Calculated properties

At the ωB97M-V/SMD//B3LYP-D4 with 12 explicit outer waters and a learned potential's vibrations level, the aqueous conversion of [Fe(NO3)2(H2O)3] (pentagonal bipyramidal, quintet, ligand bound by 4 O) to [Fe(NO3)2(H2O)4] (octahedral, quintet, ligand bound by 2 O) (balanced by liquid water; ligand, in any protonation state: nitrate) (remark: not checked against measurements; unsure by about 10 kJ/mol) shows a ΔG°(25 °C) of 7.0 kJ/mol.
At the r2SCAN level, Mg at the coincidence interface of Ru(0001) with Si-terminated 3C-SiC(111) (substituting on the most compressed Ru site, one solute atom per 0.76 nm², matched at 4:3 surface cells, rotated by 30°, SiC strained by 1.4% and 1.4%) (remark: not checked against measurements; an idealized interface, with no sites tried inside the SiC) shows a segregation energy relative to a substitutional site in bulk Ru (negative = favorable segregation) of 0.12 eV.
At the HSE06 on r²SCAN geometries level, a Zn atom (bonded to 5 O at 1.99 to 2.18 Å) in a-In-Zn-O (cation ratio In:Zn = 1:2) (melt-quench model no. 5, without defects) (remark: such values missed their lab check; a learned potential made the glass) shows a ⁶⁷Zn C_Q of 14.6 MHz.
At the RPBE ΔSCF on r²SCAN+rVV10 geometries level, a Mo atom (in C4MoO4; bonded to 4 C, and to 2 Ti of the surface) of reacted Mo(CO)6 (split into C4MoO4 (on Ti), C (on Ti), O (on Ti) and CO (on Ti)) on clean Ti(0001) surface (adsorption density 0.84 nm⁻²) (remark: not checked against measurements; other products may be lower; less sure for a transition metal in a compound) shows a Mo 3d5/2 core-level shift vs. Mo bonded to 6 C in gaseous molybdenum hexacarbonyl (adsorbate-free surface work function added) of -2.59 eV.
According to r2SCAN, an O atom (bonded to 2 In and 1 Ga; 3.56 Å from the defect) at an O vacancy holding one H (charge -1; as H on metal; the missing O was bonded to 1 In and 3 Zn; nearest metals Zn at 1.7 Å, Zn at 1.9 Å, In at 2.0 Å, Zn at 2.1 Å and Zn at 3.3 Å) in a-In–Ga–Zn–O with cation ratio In:Ga:Zn = 3:1:2 (remark: such values missed their lab check; a learned potential made the glass; it may ionize in a larger cell; metals trap two of the electrons, and in HSE06 such forms are almost never as stable as charge +1) has a ¹⁷O quadrupole coupling C_Q (eQV_zz/h) of 5.08 MHz and a η (EFG) of 0.84.
At the LC-ωPBE level, a Si dangling bond back-bonded to three Si atoms near the SiO2/Si(001) interface (model 3) (0.8 Å into the Si from interface 2, total charge 0, reaction: Si• + H2O → Si-OH + H) (remark: one path at one site in one model; the bonds that change differ from those named; the released atom ends up bonded, not free; the reactants have a lower arrangement; the products have a lower arrangement; not checked against measurements) shows a reaction energy (negative = exothermic) of -0.04 eV.
According to DD-r²SCAN, Rh on Hf's site in HfZrO4 in Pc (net spin 1 μB at charge -2 and 0 μB at charge -3, in a metastable form at charge -2) (remark: the host also self-traps holes; such values missed their lab check) has an emission bandwidth at 0 K for hole capture by a center of charge -3 of 0.51 eV.
According to PBEsol, the band of the bend of OH bonded to Si (mixed with the motion of the slab's own bonds; one mode per cell) at the reacting site after the step O-SiMe3* + SiH2Cl2 → O-SiH2Cl* + SiMe3Cl (earlier: SiMe3(NMe2) binds at O-H and loses NMe2 as HNMe2) on α-cristobalite SiO2(101) slab bearing 4.9 single silanols (≡Si-OH) per square nanometer of surface (cell area 1.6 nm²) (remark: such values missed their lab check in r2SCAN+rVV10; the product may have lower forms; less sure, as it couples to atoms that were held) has a harmonic vibrational frequency of 830 cm⁻¹.
At the LAK on r²SCAN geometries level, an O atom (bonded to 2 Ga and 1 Zn; 2.71 Å from the defect) at interstitial H (charge -1; as H on metal; nearest metals Zn at 1.6 Å, Ga at 1.8 Å, Zn at 2.4 Å, Ga at 3.0 Å and Zn at 3.1 Å) in a-Ga-Zn-O (cation ratio Ga:Zn = 1:1) (remark: such values missed their lab check; a learned potential made the glass; usually not the lowest form at this charge) shows a ¹⁷O quadrupole coupling C_Q (eQV_zz/h) of 4.83 MHz.
According to rev-vdW-DF2, the band of the rock of GeH3 bonded to Sn (2 modes per cell) at the reacting site after the step Ge2H6(g) → GeH3* + GeH3* (at the two atoms of one dimer (bare Si and bare Sn)) on otherwise H-terminated Si(001)-2×1 (cell area 2.4 nm²) (remark: not checked against measurements; the product may have lower forms) has an infrared intensity I⊥ (per cell, field perpendicular to the surface plane) of 0.2 km/mol.
According to LC-ωPBE-D3(BJ)/SMD//B3LYP-D4 with no outer waters, the aqueous conversion of [V(C2H6O7P2)(H2O)4]⁺ (octahedral, triplet, ligand bound by 2 phosphoryl O, protonated at alcohol O and phosphoryl O ×2) to [V(C2H6O7P2)(H2O)5]⁺ (octahedral, triplet, ligand bound by 1 phosphoryl O, protonated at alcohol O and phosphoryl O ×2) (balanced by liquid water; ligand, in any protonation state: 1-hydroxyethane-1,1-diphosphonate) (remark: not checked against measurements) has a ΔG°(25 °C) of 25.7 kJ/mol.
According to r²SCAN+rVV10, monoclinic (P21/c) ZrO2 with S on 1.56% of the anion sites (variable-cell relaxation to zero stress, Zr32O63S supercell) (remark: not checked against measurements) has an average high-frequency dielectric constant ε∞ of 5.03.